Simulation summary

- BaGa3Ru in Cm: r²SCAN volume 22 Å³ per atom
- Br9Fr3Sn2 in P-3m1: r2SCAN+rVV10 volume 36 Å³ per atom